Simulation summary

| Crystal | Space group | Case | Theory | Result |
|---|---|---|---|---|
| tetragonal Al₃CuCoIr | P4mm | - | DFT-HSE06 | average DOS within approximately ±0.4 eV of the Fermi level 0.186 states/eV per atom; near-EF spin polarization -22.44 %; largest local spin magnetic moment μ_spin 1.202 μB |
| monoclinic Al₃Cd₃Sb₃SO₂ | Cm | - | PBEsol+D3(BJ) | average DOS within approximately ±0.4 eV of the Fermi level 0.139 states/eV per atom |
| orthorhombic WTiGe₂Si₂ | F222 | - | DFT-HSE06 | average DOS within approximately ±0.4 eV of the Fermi level 0.218 states/eV per atom |
| monoclinic Fe₂As₂O₇ | C2/m | - | LDA+SOC | average DOS within approximately ±0.4 eV of the Fermi level 0.507 states/eV per atom; largest local spin magnetic moment μ_spin 3.578 μB; largest absolute orbital contribution to an atom's magnetic moment 0.072 μB |
| CoPtNi2GeSi | P4mm | - | mBEEF | average DOS within approximately ±0.4 eV of the Fermi level 0.655 states/eV per atom |
| rhombohedral NbY₆O₁₂ | R3̄ | - | DFT-PBEsol | average DOS within approximately ±0.4 eV of the Fermi level 0.554 states/eV per atom; modulus of rigidity (Hill average) 64.45 GPa; VRH-averaged elastic modulus E 170.5 GPa; elastic stiffness coefficient c11 254.3 GPa; elastic stiffness coefficient c12 131.9 GPa; elastic stiffness coefficient c13 99.13 GPa |
| monoclinic ordered Ta₅Mo₀.₅W₀.₅ | C2/m | -0.75% biaxial strain in the (001) plane | TM | average DOS within approximately ±0.4 eV of the Fermi level 1.116 states/eV per atom |
| rhombohedral CrMo₃ZrHf | R3m | - | DFT-HSE06 | average DOS within approximately ±0.4 eV of the Fermi level 0.456 states/eV per atom; highest Γ-point phonon frequency of the simulation cell 328.6 cm^-1; enthalpy of mixing ΔH_mix from the R3̄m end members Hf₂Mo₃Cr and Zr₂Mo₃Cr -0.838 meV per atom |